At the PBEsol (partly with r²SCAN force constants) + T-matrix and Boltzmann transport level, Ir replacing Si (Ir_Si) in β-trisilicon tetranitride (space group P6₃/m, No. 176) (charge +1, no free-carrier scattering, 1e20 defects/cm³, averaged over directions) (remark: the same calculation in r2SCAN missed its lab check on dopants that give free carriers; the defect's scattering is probably a little low; this method makes the pure crystal's conductivity far too high) shows a Δ(1/κ) at 300 K of 16 m K/kW.